NiPdSi₂ (space group P2₁/m, monoclinic) | DFT (r2SCAN) | shear modulus of elasticity: 73 GPa | Young modulus: 191 GPa
Sb2S (space group P21/m) | r2SCAN+rVV10 | shear modulus of elasticity: 12 GPa | Young modulus: 29 GPa